Calculated properties

RPA, on RPBE's structures predicts that the NiIrSn2(011) surface (Pnnm) (sites: 1) has a hydrogen adsorption energy in the random phase approximation of -0.65 eV.